Computed values

We ran harmonic transition-state theory on RPBE//rev-vdW-DF2 on the reaction Mo(CH2CHCH2)Cp(CO)2* → Mo(CH2CHCH2)Cp(CO)* + CO* on Mo(321) precovered with 1.8 (Cp) per nm² (1.67 nm² cell) (remark: may be too fast, as any rise to the separated fragments isn't counted) and found that its log₁₀ of the reaction probability per gas-surface collision at 300 °C, without blocking by the layer is 0.0. When Al(CH3CH(CH2)CH3)3* → Al(CH3CH(CH2)CH3)2* + CH3CH(CH2)CH3* on the mixed Al/Sc-terminated (111) surface of Al3Sc with 6.9 Cl/nm² preadsorbed (2.03 nm² cell) is calculated with harmonic transition-state theory on optB88-vdW//rev-vdW-DF2 (remark: the same calculation in rev-vdW-DF2 missed its lab check on clean surfaces' barriers; the layer rearranges into a higher form than its reference, and a lower one may exist; any barrier to entering the layer is left out; may be too fast, as any rise to the separated fragments isn't counted), the log₁₀ of the reaction probability per gas-surface collision at 300 °C, without blocking by the layer is -3.5. We ran harmonic transition-state theory on rev-vdW-DF2 on the decomposition of surface-bound RhCl(CO)2 to surface-bound Rh(CO)2 and Cl on Rh(211) with 7.5 coadsorbed NH per nm² (1.07 nm² cell) (remark: this method missed its lab check on clean surfaces' barriers; the layer rearranges into a higher form than its reference, and a lower one may exist; may be too fast, as any rise to the separated fragments isn't counted) and found that its log₁₀ of the reaction probability per gas-surface collision at 300 °C, without blocking by the layer is 0.0. We ran harmonic transition-state theory on optB88-vdW//rev-vdW-DF2 on CH3CH2I* → CH3CHI* + H* on Ru(0001) precovered with 4.9 I/nm² (1.02 nm² cell) (remark: the same calculation in rev-vdW-DF2 missed its lab check on clean surfaces' barriers; any barrier to entering the layer is left out) and found that its log₁₀ of the reaction probability per gas-surface collision at 300 °C, without blocking by the layer is -6.9. When the reaction Ni(CH2CHCH2)(Cp)* → Ni(CH2CHCH)(Cp)* + H* on Ni-terminated δ-Ni2Si(100) (axes b < a < c) precovered with 2.9 N(CH3)2 per nm² (1.05 nm² cell) is calculated with harmonic transition-state theory on rev-vdW-DF2 (remark: this method missed its lab check on clean surfaces' barriers; the surface itself rearranges; the layer rearranges into a higher form than its reference, and a lower one may exist; may be too fast, as any rise to the separated fragments isn't counted), the log₁₀ of the reaction probability per gas-surface collision at 300 °C, without blocking by the layer is -0.5. We ran harmonic transition-state theory on r²SCAN+rVV10//rev-vdW-DF2 on the reaction Ir(cod)(Cp)* → Ir(cod)* + (Cp)* on Ir(111) precovered with 5.6 CO per nm² (1.61 nm² cell, cod: 1,5-cyclooctadiene) (remark: the same calculation in rev-vdW-DF2 missed its lab check on clean surfaces' barriers; the path may rise further; any barrier to entering the layer is left out; only an estimate, as no saddle converged; may be too fast, as any rise to the separated fragments isn't counted) and found that its log₁₀ of the reaction probability per gas-surface collision at 300 °C, without blocking by the layer is 0.0. When the reaction MoOCl4* → MoCl4* + O* on Si-terminated tetragonal MoSi2(112) precovered with 7.3 H per nm² (1.24 nm² cell) is calculated with harmonic transition-state theory on RPBE//rev-vdW-DF2 (remark: the barrier may be too high, as the path starts above the reactants' lowest state; the surface itself rearranges; the layer rearranges into a higher form than its reference, and a lower one may exist; any barrier to entering the layer is left out; may be too fast, as any rise to the separated fragments isn't counted), the log₁₀ of the reaction probability per gas-surface collision at 300 °C, without blocking by the layer is -13.9. When the reaction Ru(EtCp)2* → Ru(cyclo[C(CHCH3)CHCHCHCH])(EtCp)* + H* on Al-terminated RuAl(100) precovered with 2.5 CH3 per nm² (1.61 nm² cell) is calculated with harmonic transition-state theory on rev-vdW-DF2 (remark: this method missed its lab check on clean surfaces' barriers; any barrier to entering the layer is left out; may be too fast, as any rise to the separated fragments isn't counted), the log₁₀ of the reaction probability per gas-surface collision at 300 °C, without blocking by the layer is -6.3. We ran harmonic transition-state theory on r²SCAN+rVV10//rev-vdW-DF2 on the reaction SiH4* → SiH3* + H* on Si-terminated PtSi(011) (axes b < a < c) precovered with 5.7 F per nm² (1.58 nm² cell) (remark: the same calculation in rev-vdW-DF2 missed its lab check on clean surfaces' barriers; the layer has a lower arrangement that the search missed; the surface itself rearranges; counts from the reactant's rearranged layer; any barrier to entering the layer is left out) and found that its log₁₀ of the reaction probability per gas-surface collision at 300 °C, without blocking by the layer is -5.0.